{"compound": "antiparallel bilayer made of CdCl2 lying on ZrSe2, stacked midway between the AbC AcB and AbC BaC configurations", "system": "stacking listed bottom to top, anions in uppercase, layers strained to a common in-plane lattice constant", "method": "rev-vdW-DF2", "remark": "not checked against measurements; sensitive to the choice of valence shells", "total energy relative to the AbC AcB stacking [meV per unit cell]": 17.15, "interlayer distance between facing atomic planes [angstrom]": 3.167}
{"compound": "hexagonal GaN", "system": "substitutional B impurity at the Ga site paired with a substitutional Zn impurity at the Ga site (B_Ga–Zn_Ga), charge 0, spin 1/2, about C1 symmetry, nucleus: Ga with 4 N at 1.92 to 1.94 Å, 1.93 Å from the atom with the most spin", "method": "DD-PBE0 on HSE06 geometries", "e²qQ/h for ⁶⁹Ga [MHz]": 10.7, "N↑ − N↓ in the atom's Voronoi cell [electrons]": -0.004}
{"compound": "surface of amorphous InGaZnO4, initially clean, on which O atoms at an areal density of 6.0 nm⁻² have each been replaced with 2 Cl", "system": "removal of one surface atom as GaCl3(g), 1.16 nm² supercell", "method": "RPBE//r²SCAN+rVV10", "remark": "not checked against measurements; a rebuilt layer, which a real surface needn't reach; an upper bound; one patch of a glass that a learned potential made", "removal energy of the most easily removed site found, with surface species providing any ligands [eV]": -0.24}
{"compound": "beta-Si3N4", "space_group": "P63/m", "system": "K on Si's site, charge -3, K relaxed off the site, like an interstitial beside a vacancy, no free-carrier scattering, 1e20 defects/cm³, averaged over directions", "method": "HSE06 (partly with r²SCAN force constants) + T-matrix and Boltzmann transport", "remark": "the same calculation in r2SCAN missed its lab check on dopants that give free carriers; the defect's scattering is probably a little low; this method makes the pure crystal's conductivity far too high; rough, as a distortion around the defect is nearly unstable", "lattice thermal conductivity κL at 300 K including only the force-constant perturbation of the defect [W m⁻¹ K⁻¹]": 79.0}
{"compound": "hexagonal HfB2", "space_group": "P6/mmm", "system": "substitutional Ca impurity at the Hf site (Ca_Hf)", "method": "DFT (r2SCAN)", "q_Bader(Ca) [e]": 1.17, "local magnetic moment on Ca [Bohr magnetons]": 0, "defect relaxation volume [Å3]": 4.2, "shortest calcium-boron distance [angstrom]": 2.53, "shortest calcium-hafnium distance [angstrom]": 3.14}
{"compound": "amorphous 2:1:3 indium-gallium-zinc oxide", "system": "Zn atom (bonded to 4 O and 1 H; to 4 O without the defect; 1.73 Å from the defect) at interstitial H (charge -1; as H on metal; nearest metals Zn at 1.6 Å, Zn at 1.7 Å, Ga at 2.5 Å, Zn at 2.5 Å and Ga at 3.0 Å)", "method": "DFT (r2SCAN)", "remark": "not checked against measurements; a learned potential made the glass; usually not the lowest form at this charge; without the cell's charged background, about 0.2 eV higher per unit of positive charge; with the core hole its sign may differ", "initial-state Zn 1s core-level binding energy shift relative to the Zn average in the defect-free film [eV]": -0.02, "Zn 1s BE shift (initial state only, same atom, defective minus pristine) [eV]": 0.07}
{"compound": "zircon (ZrSiO4)", "system": "Mn interstitial (Mn_i), lowest-energy state along the hop path", "method": "DFT (r2SCAN)", "remark": "the supercell may bias an open shell's anisotropy; not checked against measurements", "P_min (q = 0), lowest principal value of the elastic dipole tensor Pij (P > 0 for expansion) [eV]": 12.3, "middle principal value of the elastic dipole tensor Pij at q = 0 (positive = expands the crystal) [eV]": 17.9, "P1 in the 0 charge state (elastic dipole principal values ordered P1 ≥ P2 ≥ P3, positive for dilatation of the crystal) [eV]": 21.4}
{"compound": "reaction Ir(EtCp)(chd)* → Ir(chd)* + (EtCp)* on Ir(111) precovered with 5.0 O per nm²", "system": "1.61 nm² cell, chd: 1,3-cyclohexadiene", "method": "harmonic transition-state theory on r²SCAN+rVV10//rev-vdW-DF2", "remark": "the same calculation in rev-vdW-DF2 missed its lab check on clean surfaces' barriers; an adsorbed state may be short-lived; DFT didn't follow the whole path; may be too fast, as any rise to the separated fragments isn't counted", "200 °C forward rate constant, log10(k/s⁻¹)": 4.9, "300 °C forward rate constant, log10(k/s⁻¹)": 6.1, "400 °C forward rate constant, log10(k/s⁻¹)": 6.9}
{"compound": "reaction Pt(CH3)2(cod)* → Pt(CH2)(CH3)(cod)* + H* on Pt(111)", "system": "cod: 1,5-cyclooctadiene", "method": "harmonic transition-state theory on optB88-vdW//rev-vdW-DF2", "remark": "the same calculation in rev-vdW-DF2 missed its lab check on barriers; it probably has a faster way to split", "200 °C forward rate constant, log10(k/s⁻¹)": 4.5, "300 °C forward rate constant, log10(k/s⁻¹)": 6.0, "400 °C forward rate constant, log10(k/s⁻¹)": 7.1, "log10 of the reactive sticking coefficient at 300 °C": 0.0}
{"compound": "InP(110) surface, no adsorbates or surface termination groups", "system": "reaction H2S → SH* + H* (dissociative adsorption), 1.47 nm² supercell", "method": "r²SCAN+rVV10", "H-P bond length of the newly formed bond in the product [angstrom]": 1.42, "S-In bond length of the newly formed bond in the product [angstrom]": 2.43}
{"compound": "layered hexagonal AlN alloyed with Zn and Zr (8.33% and 8.33% of the cation sublattice, respectively), flat layers imposed", "system": "0% biaxial strain relative to the wurtzite phase's (0001) plane, one Al40Zn4Zr4N48 SQS cell", "method": "DFT (PBEsol)", "remark": "not checked against measurements", "lattice constant a [angstrom]": 3.171, "cell length c [angstrom]": 4.535}
{"compound": "substitutional Ni on the Al sublattice at the NiAl(110)/N-terminated wurtzite AlN(000-1) coincidence interface", "system": "interface area per antisite atom 0.93 nm², commensurate at 8:11 surface cells, 12.4° twist, AlN strains 3.7% / -2.7%", "method": "DFT (PBEsol)", "remark": "not checked against measurements; an idealized interface, with no sites tried inside the AlN", "min E_seg vs. substitutional solute in bulk NiAl (E_seg < 0: segregation favored) [eV]": -0.41}